Within MS-PBEl, a neutral C vacancy (next to 4 Ta and 2 Zr) in ZrTa3C4 in I4/mmm (32-atom cell) is found to have an electronic DOS in a window of about ±0.4 eV centered on the Fermi energy of 0.305 states/eV per atom.
Within LDA, a neutral indium vacancy defect (next to 12 Cu and 4 In) in Cu8In3Sn in Cm, monoclinic (36-atom cell) is found to have an electronic DOS in a window of about ±0.4 eV centered on the Fermi energy of 0.303 states/eV per atom.
Within HSE06, tungsten at the scandium position (12-fold site) in Sc4PdIn3 in P4/mmm, tetragonal (6.25% W) is found to have an electronic DOS in a window of about ±0.4 eV centered on the Fermi energy of 0.539 states/eV per atom.
A neutral antimony-on-gold antisite defect (8-fold site) in Ca4Au3Sb in I4/mmm, tetragonal (32-atom cell) was studied in HISS, where its electronic DOS in a window of about ±0.4 eV centered on the Fermi energy equals 0.296 states/eV per atom.
Iridium at the vanadium position in rutile VO2 in P4_2/mnm, tetragonal (1 in 8) was studied in optB88-vdW, where its electronic DOS in a window of about ±0.4 eV centered on the Fermi energy equals 0.465 states/eV per atom, its electron spin polarization in an energy window around EF equals 76.12 %, its net spin magnetisation per cell equals 5.945 Bohr magnetons and its highest spin magnetic moment among all atomic sites equals 1.065 Bohr magnetons.
Within HSE06, Ti2MnPt2CuAl2 in P-4m2, tetragonal is found to have an electronic DOS in a window of about ±0.4 eV centered on the Fermi energy of 0.152 states/eV per atom.
ScAg8 in I4/mmm, tetragonal was studied in OFR2, where its electronic DOS in a window of about ±0.4 eV centered on the Fermi energy equals 0.486 states/eV per atom.
Within rSCAN, ZrRe2 in P63/mmc is found to have an electronic DOS in a window of about ±0.4 eV centered on the Fermi energy of 0.852 states/eV per atom.
Within r2SCAN+D3(BJ)-ATM, HfB2 in P-3m1, trigonal is found to have an electronic DOS in a window of about ±0.4 eV centered on the Fermi energy of 0.085 states/eV per atom.
Silver at the zinc position in Ca3Mg7Zn2 in R-3m, rhombohedral (1 in 8) was studied in LDA, where its electronic DOS in a window of about ±0.4 eV centered on the Fermi energy equals 0.604 states/eV per atom.
Ta3Nb2C2N3 in P3m1, trigonal was studied in LDA, where its electronic DOS in a window of about ±0.4 eV centered on the Fermi energy equals 0.451 states/eV per atom.
Ti2NbPd8 in C2/m, monoclinic was studied in r2SCAN+rVV10, where its electronic DOS in a window of about ±0.4 eV centered on the Fermi energy equals 0.541 states/eV per atom.
LaY2Ga6 in P-31m, trigonal was studied in LDA, where its electronic DOS in a window of about ±0.4 eV centered on the Fermi energy equals 0.451 states/eV per atom.
Ca2PdAu in P4/mmm was studied in HSE12, where its electronic DOS in a window of about ±0.4 eV centered on the Fermi energy equals 0.355 states/eV per atom.
Within r²SCAN, Pt6Pd2B in Fm-3m, cubic is found to have an electronic DOS in a window of about ±0.4 eV centered on the Fermi energy of 1.209 states/eV per atom.
Within PBEsol, YNiAl5 in P4/mmm, tetragonal is found to have an electronic DOS in a window of about ±0.4 eV centered on the Fermi energy of 0.330 states/eV per atom, a Voigt–Reuss–Hill shear modulus of 69.80 GPa, a Hill-averaged Young's modulus of 168.8 GPa, a C11 of 211.1 GPa, a C12 of 34.27 GPa and a C13 of 42.11 GPa.
Zn substituting for Ga in Sc4Rh2Ga in R-3m (1 in 4) was studied in r²SCAN, where its electronic DOS in a window of about ±0.4 eV centered on the Fermi energy equals 0.589 states/eV per atom.
Nitrogen at the oxygen position in Ba2IrO4 in P4/mmm, tetragonal (1 in 16) was studied in PBEsol (remark: not the ground state; doubtful: the moment doesn't fit the electron count, so bands are partly filled on this k-mesh), where its electronic DOS in a window of about ±0.4 eV centered on the Fermi energy equals 0.406 states/eV per atom, its electron spin polarization in an energy window around EF equals -17.27 %, its net spin magnetisation per cell equals 8.617 Bohr magnetons and its highest spin magnetic moment among all atomic sites equals 1.202 Bohr magnetons.
Within r²SCAN, a neutral strontium-on-gold antisite defect in SrPd3Au2 in P6/mmm, hexagonal (36-atom cell) is found to have an electronic DOS in a window of about ±0.4 eV centered on the Fermi energy of 0.432 states/eV per atom.
Mn4BeSn7 in Cm, monoclinic (close pair) was studied in PBEsol, where its electronic DOS in a window of about ±0.4 eV centered on the Fermi energy equals 0.615 states/eV per atom, its electron spin polarization in an energy window around EF equals -23.39 %, its net spin magnetisation per cell equals 16.67 Bohr magnetons, its highest spin magnetic moment among all atomic sites equals 2.292 Bohr magnetons and its E_int of the pair (< 0 for attraction) equals 0.019 eV.
Within PBEsol, aluminum at the germanium position in TiCoGe in Pnma, orthorhombic (1 in 8) is found to have an electronic DOS in a window of about ±0.4 eV centered on the Fermi energy of 0.752 states/eV per atom.
Within r2SCAN+D3(BJ), arsenic at the selenium position (site 4 of 4) in TaW3Se8 in Imm2, orthorhombic (1 in 16) is found to have an electronic DOS in a window of about ±0.4 eV centered on the Fermi energy of 0.268 states/eV per atom.
A neutral germanium-on-palladium antisite defect in YPdZnGe2 in I-4m2, tetragonal (25-atom cell) was studied in LDA, where its electronic DOS in a window of about ±0.4 eV centered on the Fermi energy equals 0.347 states/eV per atom.
Hafnium at the tantalum position (site 1 of 2) in Ta3Mo13 in Amm2, orthorhombic (1 in 6) was studied in r²SCAN, where its electronic DOS in a window of about ±0.4 eV centered on the Fermi energy equals 0.494 states/eV per atom.
Within PBEsol, Sc2Si3Ge3 in C2/m, monoclinic is found to have an electronic DOS in a window of about ±0.4 eV centered on the Fermi energy of 0.351 states/eV per atom, a Voigt–Reuss–Hill shear modulus of 65.09 GPa, a Hill-averaged Young's modulus of 159.0 GPa, an ω_max(Γ) of the simulation cell of 401.0 1/cm, a Poisson's ratio (Hill) of 0.221 and a polycrystalline P-wave velocity of 6.170 km s⁻¹.
A neutral Co vacancy (site 3 of 4) in NbCo9Al2 in P4/mmm (48-atom cell) was studied in r²SCAN, where its electronic DOS in a window of about ±0.4 eV centered on the Fermi energy equals 0.795 states/eV per atom, its electron spin polarization in an energy window around EF equals -66.68 %, its net spin magnetisation per cell equals 40.34 Bohr magnetons and its highest spin magnetic moment among all atomic sites equals 1.776 Bohr magnetons.
Within vdW-DF3-opt2, Ba2TiMoO6 in Fm-3m, cubic (remark: doubtful) is found to have an electronic DOS in a window of about ±0.4 eV centered on the Fermi energy of 0.408 states/eV per atom.
Neutral interstitial antimony in In3As2Sb in P-3m1, trigonal (24-atom cell) was studied in HISS, where its electronic DOS in a window of about ±0.4 eV centered on the Fermi energy equals 0.238 states/eV per atom.
Ga substituting for Al in Ti3Ir2NiAl3 in P-62m (1 in 9) was studied in PBEsol, where its electronic DOS in a window of about ±0.4 eV centered on the Fermi energy equals 0.495 states/eV per atom.
Within HSE06, LaAu6 in C2/c, monoclinic is found to have an electronic DOS in a window of about ±0.4 eV centered on the Fermi energy of 0.326 states/eV per atom.
4H-NbSe2 in P-6m2, hexagonal was studied in r²SCAN, where its electronic DOS in a window of about ±0.4 eV centered on the Fermi energy equals 0.722 states/eV per atom.
Within HSEsol, copper at the iron position (next to 4 Fe and 8 Pt) in Fe6CoPt2Ni in P4mm, tetragonal (16.7% Cu) is found to have an electronic DOS in a window of about ±0.4 eV centered on the Fermi energy of 0.324 states/eV per atom, an electron spin polarization in an energy window around EF of -33.69 %, a net spin magnetisation per cell of 18.69 Bohr magnetons and a highest spin magnetic moment among all atomic sites of 3.555 Bohr magnetons.